With DFT-LDA, we obtain for ScGaAl2N4 (space group Pm) ((001) plane strained biaxially by +1.6%, remaining dimensions unchanged) a harmonic mean of the directional hole effective masses of 3.640 m_0.

Calculations on CaZn2P2 (space group P-3m1) with SCAN yield a harmonic mean of the directional hole effective masses of 0.241 m_0.

With GGA-PBEsol, we obtain for MgZn3O4 (space group R3m) a harmonic mean of the directional hole effective masses of 0.567 m_0.

With PBE+D3(BJ), we obtain for NaAgO (space group I4/mmm) a harmonic mean of the directional hole effective masses of 2.710 m_0.

With GGA-PBE, we obtain for CdZn3S4 (space group P3m1) (-2.4% uniaxial strain along [1-100]) a harmonic mean of the directional hole effective masses of 0.497 m_0.

Calculations on 2H-WSSe ((0001) plane strained biaxially by +2%, remaining dimensions unchanged) with DFT-LDA yield a harmonic mean of the directional hole effective masses of 0.548 m_0.

Calculations on MgCdZn6O8 (space group Cm) ((001) plane strained biaxially by +1%, remaining dimensions unchanged) with DFT-LDA yield a harmonic mean of the directional hole effective masses of 0.491 m_0.

With r2SCAN meta-GGA, we obtain for LaScB2O6 (space group R-3) (uniaxially strained by -1.5% along [11-20]) (remark: doubtful) a harmonic mean of the directional hole effective masses of 1.873 m_0.